We ran DFT (PBE) on Hf2ZrCN2 [Imm2] and found that its heat of formation is -1.55 eV/atom.